Formula  Space group  Case  Functional  Remark  ⁴³Ca principal hyperfine constant A$_1$ (smallest in magnitude) [MHz]  Intermediate-magnitude principal value of the ⁴³Ca hyperfine tensor [MHz]  ⁴³Ca hyperfine tensor eigenvalue of largest absolute value [MHz]
wurtzite gallium mononitride  No. 186  Ca-F pair (CaGa–FN), charge 0, spin 1/2, about C1 symmetry, nucleus: Ca with 1 F at 2.18 Å and 3 N at 2.21 to 2.24 Å, part of the defect, 3.12 Å from the atom with the most spin  HSE06  this charge is never the stable one; the isotropic part lacks core polarization  -21.9  -22.0  -31.5